First-principles data

formula	system	method	length of the new Cl-In bond in the product [Å]
fluorine-terminated bixbyite-type In2O3(111) with a F surface density of 3.4 nm⁻²	ligand transfer F* + SiHCl(CH3)2 → Cl* + SiHF(CH3)2, which hands Cl to a top In atom (originally bonded to 3 O and 3 F), cell area 1.78 nm²	r2SCAN+rVV10	2.62